HSE06 on r2SCAN+rVV10 geometries run on Ti-substituted ZrO2 (monoclinic, P21/c) with a Ti cation fraction of 6.25%, polar-phase (001) in-plane lattice, ε_∥ = 0%, this phase in its lowest-energy epitaxial orientation, single quasirandom Zr30Ti2O64 supercell (remark: not checked against measurements) finished: energy relative to the polar o-phase (Pca2_1) film = -52.4 meV per formula unit
r²SCAN run on polar orthorhombic (Pca21) HfO2 with Si on 6.25% of the cation sites, clamped to the polar phase's (111) plane at +1% biaxial strain, in its own lowest orientation, one quasi-random Hf30Si2O64 cell (remark: not checked against measurements) finished: energy relative to the polar o-phase (Pca2_1) film = 0.0 meV per formula unit
r²SCAN run on Ce-doped polar orthorhombic Hf0.5Zr0.5O2 (Pca2₁) with Ce on 6.25% of cation sites, polar-phase (111) in-plane lattice, ε_∥ = 0%, this phase in its lowest-energy epitaxial orientation, single quasirandom Hf15Zr15Ce2O64 supercell (remark: not checked against measurements) finished: energy relative to the polar o-phase (Pca2_1) film = 0.0 meV per formula unit
HSE06 on r2SCAN+rVV10 geometries run on tetragonal (P42/nmc) Hf0.5Zr0.5O2 with Gd on 6.25% of the cation sites and compensating vacancies on 1.56% of the O sites, clamped to the polar phase's (111) plane at +3% biaxial strain, in its own lowest orientation, one quasi-random Hf15Zr15Gd2O63 cell (remark: the same calculation in r2SCAN+rVV10 missed its lab check; the tetragonal cell is distorted, and is tetragonal only on average) finished: energy relative to the polar o-phase (Pca2_1) film = -1.2 meV per formula unit
HSE06 on r2SCAN+rVV10 geometries run on vacancy-compensated Y-doped Hf0.5Zr0.5O2 in the antipolar Pbca structure, 6.25% Y on cation sites, 1.56% V_O on O sites, polar-phase (111) in-plane lattice, ε_∥ = -2%, this phase in its lowest-energy epitaxial orientation, single quasirandom Hf15Zr15Y2O63 supercell (remark: not checked against measurements) finished: energy relative to the polar o-phase (Pca2_1) film = -6.8 meV per formula unit
GGA-PBEsol run on ZrO2 with the monoclinic P21/c structure, Ba acceptors on 3.12% of the cation sublattice, O-site vacancies (1.56%) providing charge compensation, polar-phase (001) in-plane lattice, ε_∥ = +1%, this phase in its lowest-energy epitaxial orientation, single quasirandom Zr31BaO63 supercell (remark: not checked against measurements) finished: energy relative to the polar o-phase (Pca2_1) film = -37.0 meV per formula unit
LDA run on P21/c-HfO2, -3% biaxial strain relative to the polar phase's (101) plane, lowest-energy orientation for this phase (remark: not checked against measurements; the monoclinic phase is strongly distorted) finished: energy relative to the polar o-phase (Pca2_1) film = 2.6 meV per formula unit
LDA run on ZrO2 in the tetragonal P42/nmc structure with Mg replacing 3.12% of the cations, charge-balanced by vacancies on 1.56% of the O sites, polar-phase (111) in-plane lattice, ε_∥ = +2%, this phase in its lowest-energy epitaxial orientation, single quasirandom Zr31MgO63 supercell (remark: the same calculation in r2SCAN+rVV10 missed its lab check; the tetragonal cell is distorted, and is tetragonal only on average) finished: energy relative to the polar o-phase (Pca2_1) film = -4.4 meV per formula unit
r²SCAN run on tetragonal (P42/nmc) ZrO2 with Ca on 3.12% of the cation sites and compensating vacancies on 1.56% of the O sites, clamped to the polar phase's (111) plane at +2% biaxial strain, in its own lowest orientation, one quasi-random Zr31CaO63 cell (remark: the same calculation in r2SCAN+rVV10 missed its lab check; the tetragonal cell is distorted, and is tetragonal only on average) finished: energy relative to the polar o-phase (Pca2_1) film = 11.5 meV per formula unit
LDA run on Hf0.5Zr0.5O2 with the monoclinic P21/c structure, Sc acceptors on 6.25% of the cation sublattice, O-site vacancies (1.56%) providing charge compensation, polar-phase (001) in-plane lattice, ε_∥ = -2%, this phase in its lowest-energy epitaxial orientation, single quasirandom Hf15Zr15Sc2O63 supercell (remark: not checked against measurements) finished: energy relative to the polar o-phase (Pca2_1) film = -30.5 meV per formula unit
HSE06 on r2SCAN+rVV10 geometries run on vacancy-compensated Y-doped Pca2₁ ZrO2, Y on 6.25% of cation sites and vacancies on 1.56% of O sites, polar-phase (001) in-plane lattice, ε_∥ = 0%, this phase in its lowest-energy epitaxial orientation, single quasirandom Zr30Y2O63 supercell (remark: not checked against measurements) finished: energy relative to the polar o-phase (Pca2_1) film = 0.0 meV per formula unit
GGA-PBEsol run on Ti-substituted Hf0.5Zr0.5O2 (monoclinic, P21/c) with a Ti cation fraction of 6.25%, polar-phase (001) in-plane lattice, ε_∥ = -3%, this phase in its lowest-energy epitaxial orientation, single quasirandom Hf15Zr15Ti2O64 supercell (remark: not checked against measurements) finished: energy relative to the polar o-phase (Pca2_1) film = -52.8 meV per formula unit
r²SCAN run on t-phase ZrO2 (space group P42/nmc) with 6.25 cation% Si, polar-phase (111) in-plane lattice, ε_∥ = -1%, this phase in its lowest-energy epitaxial orientation, single quasirandom Zr30Si2O64 supercell (remark: the same calculation in r2SCAN+rVV10 missed its lab check) finished: energy relative to the polar o-phase (Pca2_1) film = -43.8 meV per formula unit
HSE06 on r2SCAN+rVV10 geometries run on polar orthorhombic (Pca21) ZrO2 with Ge on 6.25% of the cation sites, clamped to the polar phase's (001) plane at -1% biaxial strain, in its own lowest orientation, one quasi-random Zr30Ge2O64 cell (remark: not checked against measurements) finished: energy relative to the polar o-phase (Pca2_1) film = 0.0 meV per formula unit
LDA run on t-phase ZrO2 (space group P42/nmc) with 6.25 cation% Ce, polar-phase (001) in-plane lattice, ε_∥ = -1%, this phase in its lowest-energy epitaxial orientation, single quasirandom Zr30Ce2O64 supercell (remark: the same calculation in r2SCAN+rVV10 missed its lab check) finished: energy relative to the polar o-phase (Pca2_1) film = -4.8 meV per formula unit
r²SCAN run on antipolar orthorhombic (Pbca) HfO2 with Sr on 3.12% of the cation sites and compensating vacancies on 1.56% of the O sites, clamped to the polar phase's (111) plane at +3% biaxial strain, in its own lowest orientation, one quasi-random Hf31SrO63 cell (remark: not checked against measurements) finished: energy relative to the polar o-phase (Pca2_1) film = 0.4 meV per formula unit
GGA-PBEsol run on Ge-substituted Hf0.5Zr0.5O2 (monoclinic, P21/c) with a Ge cation fraction of 6.25%, polar-phase (001) in-plane lattice, ε_∥ = +1%, this phase in its lowest-energy epitaxial orientation, single quasirandom Hf15Zr15Ge2O64 supercell (remark: not checked against measurements) finished: energy relative to the polar o-phase (Pca2_1) film = -51.2 meV per formula unit
r²SCAN run on HfO2 in the tetragonal P42/nmc structure with Mg replacing 3.12% of the cations, charge-balanced by vacancies on 1.56% of the O sites, polar-phase (111) in-plane lattice, ε_∥ = -1%, this phase in its lowest-energy epitaxial orientation, single quasirandom Hf31MgO63 supercell (remark: the same calculation in r2SCAN+rVV10 missed its lab check; the tetragonal cell is distorted, and is tetragonal only on average) finished: energy relative to the polar o-phase (Pca2_1) film = 51.4 meV per formula unit
HSE06 on r2SCAN+rVV10 geometries run on vacancy-compensated Ca-doped HfO2 in the antipolar Pbca structure, 3.12% Ca on cation sites, 1.56% V_O on O sites, polar-phase (001) in-plane lattice, ε_∥ = +1%, this phase in its lowest-energy epitaxial orientation, single quasirandom Hf31CaO63 supercell (remark: not checked against measurements) finished: energy relative to the polar o-phase (Pca2_1) film = -12.6 meV per formula unit
r2SCAN+rVV10 run on P21/c-Hf0.5Zr0.5O2, polar-phase (111) in-plane lattice, ε_∥ = +2%, this phase in its lowest-energy epitaxial orientation, single quasirandom Hf16Zr16O64 supercell (remark: not checked against measurements) finished: energy relative to the polar o-phase (Pca2_1) film = -14.7 meV per formula unit
r²SCAN run on Ce-substituted HfO2 (monoclinic, P21/c) with a Ce cation fraction of 6.25%, polar-phase (001) in-plane lattice, ε_∥ = -2%, this phase in its lowest-energy epitaxial orientation, single quasirandom Hf30Ce2O64 supercell (remark: not checked against measurements) finished: energy relative to the polar o-phase (Pca2_1) film = -34.5 meV per formula unit
LDA run on ZrO2 with the monoclinic P21/c structure, Sc acceptors on 6.25% of the cation sublattice, O-site vacancies (1.56%) providing charge compensation, polar-phase (001) in-plane lattice, ε_∥ = +2%, this phase in its lowest-energy epitaxial orientation, single quasirandom Zr30Sc2O63 supercell (remark: not checked against measurements) finished: energy relative to the polar o-phase (Pca2_1) film = -71.8 meV per formula unit
LDA run on vacancy-compensated Sr-doped ZrO2 in the antipolar Pbca structure, 3.12% Sr on cation sites, 1.56% V_O on O sites, polar-phase (111) in-plane lattice, ε_∥ = +1%, this phase in its lowest-energy epitaxial orientation, single quasirandom Zr31SrO63 supercell (remark: not checked against measurements) finished: energy relative to the polar o-phase (Pca2_1) film = -6.7 meV per formula unit
HSE06 on r2SCAN+rVV10 geometries run on vacancy-compensated Ba-doped Pca2₁ HfO2, Ba on 3.12% of cation sites and vacancies on 1.56% of O sites, polar-phase (001) in-plane lattice, ε_∥ = -1%, this phase in its lowest-energy epitaxial orientation, single quasirandom Hf31BaO63 supercell (remark: not checked against measurements) finished: energy relative to the polar o-phase (Pca2_1) film = 0.0 meV per formula unit
r2SCAN+rVV10 run on vacancy-compensated Ga-doped Pca2₁ Hf0.5Zr0.5O2, Ga on 6.25% of cation sites and vacancies on 1.56% of O sites, polar-phase (001) in-plane lattice, ε_∥ = -2%, this phase in its lowest-energy epitaxial orientation, single quasirandom Hf15Zr15Ga2O63 supercell (remark: not checked against measurements) finished: energy relative to the polar o-phase (Pca2_1) film = -20.9 meV per formula unit
r²SCAN run on vacancy-compensated Al-doped HfO2 in the antipolar Pbca structure, 6.25% Al on cation sites, 1.56% V_O on O sites, polar-phase (001) in-plane lattice, ε_∥ = -3%, this phase in its lowest-energy epitaxial orientation, single quasirandom Hf30Al2O63 supercell (remark: not checked against measurements) finished: energy relative to the polar o-phase (Pca2_1) film = -59.9 meV per formula unit
r2SCAN+rVV10 run on ZrO2 in the tetragonal P42/nmc structure with Al replacing 6.25% of the cations, charge-balanced by vacancies on 1.56% of the O sites, polar-phase (001) in-plane lattice, ε_∥ = -2%, this phase in its lowest-energy epitaxial orientation, single quasirandom Zr30Al2O63 supercell (remark: this method missed its lab check) finished: energy relative to the polar o-phase (Pca2_1) film = -9.0 meV per formula unit
HSE06 on r2SCAN+rVV10 geometries run on tetragonal (P42/nmc) Hf0.5Zr0.5O2 with Mg on 3.12% of the cation sites and compensating vacancies on 1.56% of the O sites, clamped to the polar phase's (111) plane at +1% biaxial strain, in its own lowest orientation, one quasi-random Zr16Hf15MgO63 cell (remark: the same calculation in r2SCAN+rVV10 missed its lab check; the tetragonal cell is distorted, and is tetragonal only on average) finished: energy relative to the polar o-phase (Pca2_1) film = 31.4 meV per formula unit
r2SCAN+rVV10 run on vacancy-compensated Al-doped Pca2₁ Hf0.5Zr0.5O2, Al on 6.25% of cation sites and vacancies on 1.56% of O sites, polar-phase (111) in-plane lattice, ε_∥ = +1%, this phase in its lowest-energy epitaxial orientation, single quasirandom Hf15Zr15Al2O63 supercell (remark: not checked against measurements) finished: energy relative to the polar o-phase (Pca2_1) film = 0.0 meV per formula unit
LDA run on antipolar orthorhombic (Pbca) Hf0.5Zr0.5O2 with Ca on 3.12% of the cation sites and compensating vacancies on 1.56% of the O sites, clamped to the polar phase's (001) plane at +3% biaxial strain, in its own lowest orientation, one quasi-random Zr16Hf15CaO63 cell (remark: not checked against measurements) finished: energy relative to the polar o-phase (Pca2_1) film = -36.3 meV per formula unit
r²SCAN run on vacancy-compensated La-doped Hf0.5Zr0.5O2 in the antipolar Pbca structure, 6.25% La on cation sites, 1.56% V_O on O sites, polar-phase (001) in-plane lattice, ε_∥ = -3%, this phase in its lowest-energy epitaxial orientation, single quasirandom Hf15Zr15La2O63 supercell (remark: not checked against measurements) finished: energy relative to the polar o-phase (Pca2_1) film = -70.5 meV per formula unit